Computed values

[r²SCAN] zinc-blende CdTe (F-43m), Br on Te's site, charge +1, atom: Cd with 3 Te at 2.80 Å and 1 Br at 3.02 Å, 3.0 Å from the defect: ground-state Bader charge of Cd = 0.65 e, defect-induced change in the Bader charge on cadmium = 0.05 e